Computed values

Task: estimate the r2SCAN+rVV10 result for monoclinic GaLiNaI3 in P21/m, monoclinic.
Answer: modulus of the lithium nuclear quadrupole coupling e²Qq/h 0.026 MHz, frequency of the uppermost Li NQR line 0.013 MHz, electric field gradient Vzz at Ga -0.67 ×10²¹ V/m², ηQ(Ga) 0.22, modulus of the gallium nuclear quadrupole coupling e²Qq/h 2.76 MHz and frequency of the uppermost Ga NQR line 1.39 MHz

Q: What does r²SCAN give for SrIrPdAl2 in P4/nmm?
A: The modulus of the palladium nuclear quadrupole coupling e²Qq/h is 134 MHz and the frequency of the uppermost Pd NQR line is 40.2 MHz.

Q: What does r²SCAN give for hexagonal PtScGe in P63mc, hexagonal?
A: The modulus of the germanium nuclear quadrupole coupling e²Qq/h is 43.1 MHz and the frequency of the uppermost Ge NQR line is 7.19 MHz.

Task: estimate the r2SCAN+rVV10 result for tetragonal CdTl2I2F2 in I4/mmm, tetragonal.
Answer: modulus of the iodine nuclear quadrupole coupling e²Qq/h 377 MHz, frequency of the uppermost I NQR line 113 MHz, electric field gradient Vzz at F 7.05 ×10²¹ V/m² and ηQ(F) 0.28